We ran r2SCAN+rVV10 on NaSeBr4 (No. 2) and found that its electron effective mass is 0.61 m_0. We ran r2SCAN+rVV10 on Pu2FrCl7 (No. 65) and found that its electron effective mass is 10.00 m_0. We ran r2SCAN+rVV10 on Rb2KCdCl5 (Immm) and found that its electron effective mass is 0.50 m_0. When Zn3WN4 (Pmn21) is calculated with r²SCAN, the electron effective mass is 1.20 m_0. When Mn2SrRb3F9 (No. 164) is calculated with r2SCAN+U, the electron effective mass is 0.50 m_0. We ran r2SCAN+rVV10 on TlNa2KCl4 (No. 10) and found that its electron effective mass is 0.81 m_0. When T-yttrium tantalate is calculated with r²SCAN, the electron effective mass is 2.60 m_0. We ran r²SCAN on melilite-type barium magnesium disilicate and found that its electron effective mass is 0.50 m_0. When PaOCl (No. 166) is calculated with r2SCAN+rVV10, the electron effective mass is 3.20 m_0. When Na2KAsBr6 (No. 146) is calculated with r2SCAN+rVV10, the electron effective mass is 5.00 m_0. When SnLiRbSe2 (No. 12) is calculated with r2SCAN+rVV10, the electron effective mass is 0.40 m_0. When PuCsSbO6 (No. 74) is calculated with r²SCAN, the electron effective mass is 1.70 m_0. When N2H9InP2O8 (No. 43) is calculated with r²SCAN, the electron effective mass is 0.47 m_0. When Rb4Y3SbS8 (R-3m) is calculated with r2SCAN+rVV10, the electron effective mass is 0.68 m_0. We ran r2SCAN+rVV10 on C22H24N4O4Zn (No. 2) and found that its electron effective mass is 8.20 m_0. We ran r2SCAN+rVV10 on C18H26CuN4O8S2 (No. 2) and found that its electron effective mass is 35.00 m_0. When OsTlCl5 (No. 2) is calculated with r2SCAN+rVV10, the electron effective mass is 3.00 m_0. When Sm2GeB2O8 (Pbcn) is calculated with r²SCAN, the electron effective mass is 0.76 m_0. When C12H10Br2N2Zn (No. 2) is calculated with r2SCAN+rVV10, the electron effective mass is 3.30 m_0. We ran r2SCAN+rVV10 on C4H12BKO12Sr (No. 1) and found that its electron effective mass is 4.90 m_0. We ran r²SCAN on Ga2ZnTeO6 (No. 15) and found that its electron effective mass is 0.79 m_0. When ordered SrTe0.8Se0.2 (No. 139) is calculated with r2SCAN+rVV10, the electron effective mass is 0.37 m_0. We ran r2SCAN+rVV10 on C14H12S6 (No. 15) and found that its electron effective mass is 7.00 m_0. When NbRb2I4Br2 (No. 12) is calculated with r2SCAN+rVV10, the electron effective mass is 1.80 m_0.